With HSE06 on r2SCAN+rVV10 geometries, we obtain for an unsupported 4-cation-layer (101) slab cleaved from ferroelectric o-ZrO2 (Pca21) (polar along c, both faces bare) (remark: not checked against measurements) an energy of the crystal that it was cut from relative to the bulk monoclinic (P21/c) phase of 62.7 meV per cation and a vacuum level at the polarization's positive face minus that at its negative face of -1.05 eV. Calculations on a freestanding (100)-oriented nonpolar Pbcn HfO2 thin film with a thickness of 2 cation layers (hkl relative to a 4.9 Å × 5.7 Å × 5.2 Å cell, unpassivated) with PBEsol on r2SCAN+rVV10 geometries (remark: not checked against measurements) yield an energy of the crystal that it was cut from relative to the bulk monoclinic (P21/c) phase of 133.1 meV per cation. Calculations on an unsupported 8-cation-layer (011) slab cleaved from ferroelectric o-Hf0.5Zr0.5O2 (Pca21) (c-axis polarization, Hf and Zr occupying alternate planes, 1×2 lateral cell, adsorbed F⁻ on the positive face and F on O sites on the negative face, each at a coverage of 3 per 75 Å²) with one-shot HSE06 on r2SCAN+rVV10 orbitals and geometries (remark: not checked against measurements) yield an energy of the crystal that it was cut from relative to the bulk monoclinic (P21/c) phase of 66.1 meV per cation.